Crystal  Case  Theory  Remark  Estimated outward kinetic energy E_k retained by SiH2 after ejection by a recoil of 5.216 eV [eV]  Estimated outward kinetic energy E_k retained by SiH2 after ejection by a recoil of 6.97 eV [eV]
hydrogen-terminated Si0.5Ge0.5 (100)-(2×1) with singly capped dimer atoms, modified by adding 2.4 × 10¹⁴ cm⁻² of HF  recoil ejection of SiH2 from the surface, SiH2 launched as a whole along the outward normal, its Si having 2 bonds to surface Ge and lying 2.95 Å below the outermost atom, 1.22 nm² surface cell, T = 0 K  r2SCAN molecular dynamics  not checked against measurements  0.12  2.02